First-principles data

Within r²SCAN+rVV10, a surface Co atom (bonded to 9 Co, and to O of the adsorbate; 0.1 Å above the adsorbate-free surface's top heavy atom; one of 3 alike) beside intact adsorbed OH on bare Co(0001) (coverage 1.19 per nm²) is found to have a minimum Co–Co bond length of 2.41 Å, a Co-Co bond length (max) of 2.58 Å and a d(Co–O_ads) of 1.98 Å.